Simulation summary

TiSiO4 (space group Cmmm) was studied in DFT-PBE, where its harmonic mean of the directional hole effective masses equals 1.869 m_e, its Hill shear modulus equals 144.5 GPa, its Young's modulus (Voigt–Reuss–Hill average) equals 359.9 GPa, its Poisson's ratio (Hill) equals 0.245 and its longitudinal sound velocity v_l (polycrystalline) equals 10.17 km/s.
Within TPSS, MgCl2 (space group Pmma) (remark: doubtful) is found to have a harmonic mean of the directional hole effective masses of 1.335 m_e.
ordered Mo0.5W0.5O3 (space group P4mm) was studied in DFT-PBE (remark: doubtful: the gap is so narrow that the bands may be inverted), where its harmonic mean of the directional hole effective masses equals 1.674 m_e.
Within DFT-PBEsol, Pb3SSeTe (space group P3m1) (remark: doubtful) is found to have a harmonic mean of the directional hole effective masses of 0.104 m_e.
Lu4SO5 (space group C2) was studied in DFT-PBEsol (remark: doubtful), where its harmonic mean of the directional hole effective masses equals 1.413 m_e.
Within r2SCAN+rVV10, a sheet of 3R-WS2 (space group R3m) (2 layers) is found to have a harmonic mean of the directional hole effective masses of 0.845 m_e.
Within DFT (LDA), W3MoS4Te3Se (space group Pm) is found to have a harmonic mean of the directional hole effective masses of 1.202 m_e.
Within DFT (LDA), MgS (space group P42/mnm) is found to have a harmonic mean of the directional hole effective masses of 4.324 m_e.
Within PBE+D3, a two-dimensional crystal of In6Se5S (space group Cm) (1 layer) (remark: doubtful) is found to have a harmonic mean of the directional hole effective masses of 4.038 m_e.
Within PBE+D3(BJ), PbMnCl2I2 (space group P2/m) is found to have a harmonic mean of the directional hole effective masses of 1.059 m_e, a Hill shear modulus of 9.07 GPa, a Young's modulus (Voigt–Reuss–Hill average) of 23.27 GPa, a largest local spin magnetic moment μ_spin of 4.425 μ_B and a Poisson's ratio (Hill) of 0.282.
ScInSiGeO7 (space group P1) was studied in DFT-PBE, where its harmonic mean of the directional hole effective masses equals 2.165 m_e and its ΔH_mix relative to ScInSi2O7 (C2) and ScInGe2O7 (C2) equals 5.505 meV/atom.
Within DFT-PBEsol, WSSe (space group R3m) is found to have a harmonic mean of the directional hole effective masses of 0.683 m_e.